Calculated properties

## cubic W in Im-3m, Y dissolved
DFT-r2SCAN results
remark: this method missed its lab check on differences between solutes
equilibrium vacancy-mechanism diffusion activation energy Q, measured from its lowest-energy site: 5.07 eV

## cubic Au in Fm-3m, Rh dissolved
PBEsol on r2SCAN geometries results
remark: the same calculation in r2SCAN missed its lab check on differences between solutes
equilibrium vacancy-mechanism diffusion activation energy Q, measured from its lowest-energy site: 2.19 eV